We ran HSE06 on PbLaS2F in P4/nmm (remark: without LO-TO splitting) and found that its highest zone-center phonon frequency is 368 cm-1.

When RuWN in Imma is calculated with HSE06, the formation energy is 0.11 eV/atom.